First-principles data

| Compound | System | Functional | Remark | Result |
|---|---|---|---|---|
| •N≡Si2Ga dangling bond with an added F, near the interface of Si3N4 on polar-face Al0.25Ga0.75N | d = 1.4 Å into a-Si3N4 from the metal-polar (0001) Al0.25Ga0.75N interface (#1) | HSE06 hybrid DFT | one site in one model; a lower structure may be missing; the passivant doesn't stay bonded at the defect; the defect moves or rebonds away from this site; a nearby site is lower; a lower state of another sort isn't counted; this method missed its lab check | trap energy ET − EV for the 0/-1 transition, with respect to the Al0.25Ga0.75N valence band 1.22 eV |
| substitutional Si_Ta in the a-Ta2O5-based stack between TiN(001) electrodes, O excess 5.2 nm⁻² | at interface 1, 2.7 Å away from the last atomic plane of the electrode, bonded to 1×N and 6×O, 8.6×10¹³ cm⁻² | HSE06 hybrid DFT | one site in one model; only its sign was checked against measurements | ΔΦB,n (> 0 when the effective work function increases) -0.16 eV |